Computed values

- lithium aluminium sulfate (C2/m, no. 12): r²SCAN shifted to the HSE06 gap n (E ∥ b, λ = 589 nm) 1.61, index of refraction at 589 nm along a principal axis tilted 15° from a 1.61, index of refraction at 589 nm for light polarized 19° from the c-axis 1.63
- Pd₄Zn₃In (R3̄m, no. 166): r²SCAN electronic density of states at the Fermi level N(EF) 0.39 per eV per atom
- VCoGe (F4̄3m, no. 216): r²SCAN ΔE_hull 0.0 meV atom⁻¹, crystal binding energy relative to isolated atoms 4.80 eV per atom, crystallographic density Dx 7.41 g/cc
- Ba₂V₃HP₆O₂₂ (P1̄, no. 2): r²SCAN+U occupation n_3p per P atom 1.0, DOS-weighted average of E − E_VBM over occupied P 3p states -6.87 eV, occupation n_2p per O atom 5.0, DOS-weighted average of E − E_VBM over occupied O 2p states -4.60 eV
- CaRh₂IrC (P4/mmm, no. 123): r²SCAN orbital-resolved DOS at EF for Ca 3d (eV⁻¹ per Ca atom) 0.087, orbital-resolved DOS at EF for Rh 4d (eV⁻¹ per Rh atom) 1.16, orbital-resolved DOS at EF for Ir 5d (eV⁻¹ per Ir atom) 0.76, orbital-resolved DOS at EF for C 2p (eV⁻¹ per C atom) 0.058
- Li₈SrCd₄ (I4/mmm, no. 139): r²SCAN reflectance (λ = 450 nm) 70 %, reflectance (λ = 550 nm) 77 %, reflectance (λ = 633 nm) 80 %, reflectance (λ = 650 nm) 80 %
- Fe₂CoNi₅ (Pbam, no. 55): r²SCAN volume 10.9 Å³ per atom
- Y3Ni2Ga9 (Immm): r²SCAN elastic stiffness C44 71.9 GPa, elastic stiffness C55 85.8 GPa, elastic stiffness C66 50.6 GPa